{"formula": "WMoSeS3", "sg": "P3m1", "case": "p-type transport", "xc": "HSE06 + SOC", "highest power factor normalised by the relaxation time at 300 K [×10¹⁰ W/(m K² s)]": 4.3, "highest power factor normalised by the relaxation time at 600 K [×10¹⁰ W/(m K² s)]": 11, "highest power factor normalised by the relaxation time at 900 K [×10¹⁰ W/(m K² s)]": 23}
{"formula": "YAg2ScO4", "sg": "P-3m1", "case": "electron carriers", "xc": "r2SCAN + SOC", "highest power factor normalised by the relaxation time at 900 K [×10¹⁰ W/(m K² s)]": 21}
{"formula": "La2MgSnO6", "sg": "R-3", "case": "electrons", "xc": "HSE06 + SOC", "(S²σ/τ)_max at T = 300 K subject to abs(S) ≥ 100 μV/K [×10¹⁰ W/(m K² s)]": 3.5, "(S²σ/τ)_max at T = 600 K subject to abs(S) ≥ 100 μV/K [×10¹⁰ W/(m K² s)]": 20}
{"formula": "β-InSe", "sg": "P63/mmc", "case": "electrons", "xc": "r2SCAN + SOC", "(S²σ/τ)_max at T = 600 K subject to abs(S) ≥ 100 μV/K [×10¹⁰ W/(m K² s)]": 3.8, "(S²σ/τ)_max at T = 900 K subject to abs(S) ≥ 100 μV/K [×10¹⁰ W/(m K² s)]": 8.2}
{"formula": "BaNbO3", "sg": "P63/mmc", "case": "electron carriers", "xc": "r2SCAN + SOC", "remark": "The undoped crystal's own electrons and holes change the coefficient by 10 μV/K or more up to 10¹⁹ per cm³ at 300 K, up to 10²⁰ at 600 K and up to 10²¹ at 900 K, and the second set's often at heavier doping and lower temperature too. Those values, of which some even have their sign reversed, hang on the gap, and on giving electrons and holes the same relaxation time. r2SCAN usually makes a gap too narrow. HSE06 gives these bands a gap of 0.84 eV", "(S²σ/τ)_max at T = 300 K subject to abs(S) ≥ 100 μV/K [×10¹⁰ W/(m K² s)]": 8.5}
{"formula": "Ba2ZrSnO6", "sg": "Fm-3m", "case": "electrons", "xc": "HSE06 + SOC", "highest power factor normalised by the relaxation time at 300 K [×10¹⁰ W/(m K² s)]": 8.6, "highest power factor normalised by the relaxation time at 600 K [×10¹⁰ W/(m K² s)]": 31, "highest power factor normalised by the relaxation time at 900 K [×10¹⁰ W/(m K² s)]": 59}
{"formula": "CaB12H12", "sg": "C2/c", "case": "p-type transport", "xc": "HSE06 + SOC", "remark": "The holes are so heavy that they may hop rather than move in bands, which the calculation assumes", "highest power factor normalised by the relaxation time at 300 K [×10¹⁰ W/(m K² s)]": 9.3, "highest power factor normalised by the relaxation time at 600 K [×10¹⁰ W/(m K² s)]": 13, "highest power factor normalised by the relaxation time at 900 K [×10¹⁰ W/(m K² s)]": 13}
{"formula": "Ba6Nb2O11", "sg": "P1", "case": "p-type transport", "xc": "HSE06 + SOC", "remark": "The holes are so heavy that they may hop rather than move in bands, which the calculation assumes", "highest power factor normalised by the relaxation time at 300 K [×10¹⁰ W/(m K² s)]": 6.0, "highest power factor normalised by the relaxation time at 600 K [×10¹⁰ W/(m K² s)]": 4.4, "highest power factor normalised by the relaxation time at 900 K [×10¹⁰ W/(m K² s)]": 4.0}
{"formula": "Bi7Ta3O18", "sg": "C2/m", "case": "electrons", "xc": "hybrid DFT (HSE06)", "highest power factor normalised by the relaxation time at 300 K [×10¹⁰ W/(m K² s)]": 5.2, "highest power factor normalised by the relaxation time at 600 K [×10¹⁰ W/(m K² s)]": 12, "highest power factor normalised by the relaxation time at 900 K [×10¹⁰ W/(m K² s)]": 16}
{"formula": "Sr5Bi2Te2S6", "sg": "P-3m1", "case": "electron carriers", "xc": "HSE06 + SOC", "highest power factor normalised by the relaxation time at 300 K [×10¹⁰ W/(m K² s)]": 1.9, "highest power factor normalised by the relaxation time at 600 K [×10¹⁰ W/(m K² s)]": 3.4, "highest power factor normalised by the relaxation time at 900 K [×10¹⁰ W/(m K² s)]": 5.2}
{"formula": "Hf3Ir5B2", "sg": "P4/mbm", "case": "electron carriers", "xc": "r2SCAN + SOC", "remark": "The undoped crystal's own electrons and holes change the coefficient by 10 μV/K or more up to 10²¹ per cm³ at 300 K, up to 10²¹ at 600 K and up to 10²¹ at 900 K, and the second set's often at heavier doping and lower temperature too. Those values hang on the overlap, and on giving electrons and holes the same relaxation time. r2SCAN can close a real gap. HSE06 gives these bands no gap", "highest power factor normalised by the relaxation time at 600 K [×10¹⁰ W/(m K² s)]": 0.20, "highest power factor normalised by the relaxation time at 900 K [×10¹⁰ W/(m K² s)]": 0.75}
{"formula": "AsTeSe3", "sg": "P21/m", "case": "p-type transport", "xc": "HSE06 + SOC", "highest power factor normalised by the relaxation time at 600 K [×10¹⁰ W/(m K² s)]": 0.20, "highest power factor normalised by the relaxation time at 900 K [×10¹⁰ W/(m K² s)]": 0.29}
{"formula": "alpha-AuSe", "case": "p-type transport", "xc": "HSE06 + SOC", "highest power factor normalised by the relaxation time at 300 K [×10¹⁰ W/(m K² s)]": 1.9}
{"formula": "Ba5Hf4S13", "sg": "I4/mmm", "case": "electron carriers", "xc": "r2SCAN + SOC", "remark": "The undoped crystal's own electrons and holes change the coefficient by 10 μV/K or more up to 10¹⁸ per cm³ at 900 K, and the second set's often at heavier doping and lower temperature too. Those values hang on the gap, and on giving electrons and holes the same relaxation time. r2SCAN usually makes a gap too narrow. HSE06 gives these bands a gap of 1.37 eV", "(S²σ/τ)_max at T = 900 K subject to abs(S) ≥ 100 μV/K [×10¹⁰ W/(m K² s)]": 19}
{"formula": "BiSb3Te6", "sg": "R-3m", "case": "electron carriers", "xc": "HSE06 + SOC", "highest power factor normalised by the relaxation time at 600 K [×10¹⁰ W/(m K² s)]": 14, "highest power factor normalised by the relaxation time at 900 K [×10¹⁰ W/(m K² s)]": 26}
{"formula": "ZnS", "sg": "P3m1", "case": "electrons", "xc": "r2SCAN + SOC", "highest power factor normalised by the relaxation time at 300 K [×10¹⁰ W/(m K² s)]": 1.5, "highest power factor normalised by the relaxation time at 600 K [×10¹⁰ W/(m K² s)]": 4.4, "highest power factor normalised by the relaxation time at 900 K [×10¹⁰ W/(m K² s)]": 7.8}
{"formula": "K3HSe2O8", "sg": "C2/c", "case": "p-type transport", "xc": "HSE06 + SOC", "highest power factor normalised by the relaxation time at 900 K [×10¹⁰ W/(m K² s)]": 9.0}
{"formula": "InGa5As4", "sg": "R3m", "case": "electron carriers", "xc": "HSE06 + SOC", "highest power factor normalised by the relaxation time at 600 K [×10¹⁰ W/(m K² s)]": 0.34}
{"formula": "Rb2LaNb2O7Cl", "sg": "P4/mmm", "case": "holes", "xc": "HSE06 + SOC", "highest power factor normalised by the relaxation time at 300 K [×10¹⁰ W/(m K² s)]": 20, "highest power factor normalised by the relaxation time at 600 K [×10¹⁰ W/(m K² s)]": 31, "highest power factor normalised by the relaxation time at 900 K [×10¹⁰ W/(m K² s)]": 40}
{"formula": "Ba4ZrTi3O12", "sg": "R-3m", "case": "electron carriers", "xc": "r2SCAN + SOC", "highest power factor normalised by the relaxation time at 300 K [×10¹⁰ W/(m K² s)]": 5.3, "highest power factor normalised by the relaxation time at 600 K [×10¹⁰ W/(m K² s)]": 17}
{"formula": "Cs2Zn3S4", "sg": "Ibam", "case": "electron carriers", "xc": "HSE06 + SOC", "(S²σ/τ)_max at T = 300 K subject to abs(S) ≥ 100 μV/K [×10¹⁰ W/(m K² s)]": 3.8, "(S²σ/τ)_max at T = 600 K subject to abs(S) ≥ 100 μV/K [×10¹⁰ W/(m K² s)]": 16}
{"formula": "LuAl3C3", "sg": "P63/mmc", "case": "holes", "xc": "r2SCAN + SOC", "remark": "The undoped crystal's own electrons and holes change the coefficient by 10 μV/K or more up to 10¹⁹ per cm³ at 600 K and up to 10²⁰ at 900 K, and the second set's often at heavier doping and lower temperature too. Those values, of which some even have their sign reversed, hang on the gap, and on giving electrons and holes the same relaxation time. r2SCAN usually makes a gap too narrow. HSE06 gives these bands a gap of 0.70 eV", "highest power factor normalised by the relaxation time at 300 K [×10¹⁰ W/(m K² s)]": 5.4, "highest power factor normalised by the relaxation time at 600 K [×10¹⁰ W/(m K² s)]": 17, "highest power factor normalised by the relaxation time at 900 K [×10¹⁰ W/(m K² s)]": 31}
{"formula": "marcasite-type FeSe2", "sg": "Pnnm", "case": "electrons", "xc": "HSE06 + SOC", "(S²σ/τ)_max at T = 300 K subject to abs(S) ≥ 100 μV/K [×10¹⁰ W/(m K² s)]": 6.6}
{"formula": "olivine-type Ca2SnS4", "case": "p-type transport", "xc": "r2SCAN + SOC", "highest power factor normalised by the relaxation time at 600 K [×10¹⁰ W/(m K² s)]": 19, "highest power factor normalised by the relaxation time at 900 K [×10¹⁰ W/(m K² s)]": 24}